DFT results

Q: What does DFT-r2SCAN give for BaEuKO6W [F-43m, #216]?
A: The 300 K effective density of valence-band states NV is 1.4e+20 cm⁻³, the energy offset ΔE to the next same-spin valence band is 0.00 eV and the energy separation between the spin-up and spin-down valence-band maxima is 0.43 eV.

Q: What does r2SCAN+rVV10 give for C6H6BrN5 [P2_1, #4]?
A: The elastic stiffness constant C11 is 20.6 GPa, the elastic stiffness constant C12 is 15.7 GPa, the elastic stiffness constant C13 is 17.7 GPa, the elastic stiffness constant C22 is 30.9 GPa, the elastic stiffness constant C23 is 10.5 GPa and the elastic stiffness constant C33 is 22.5 GPa.

Task: estimate the DFT-r2SCAN result for Y6SnP2S3 [C2/m].
Answer: enthalpy of formation -1.9 eV atom⁻¹

Task: estimate the DFT-r2SCAN result for AgCa2Ga5 [Cmcm, #63].
Answer: Ca 3d partial density of states at the Fermi level per eV per Ca atom 0.36, Ag 4d partial density of states at the Fermi level per eV per Ag atom 0.036, Ga 4s partial density of states at the Fermi level per eV per Ga atom 0.049 and Ga 4p partial density of states at the Fermi level per eV per Ga atom 0.27